3C-SiC (F-43m), Rh on C's site, charge +1 | r2SCAN + T-matrix (remark: not checked against measurements; the defect's scattering is probably a little low; a weak resonance can come from the cell's size) | resonant phonon-scattering frequency 3.1 THz
Si (elemental silicon), arsenic interstitial defect (As_i), charge +1 | PBEsol (partly with r2SCAN force constants) + T-matrix (remark: not checked against measurements; from a small supercell, whose images affect the defect strongly) | resonant phonon-scattering frequency 2.4 THz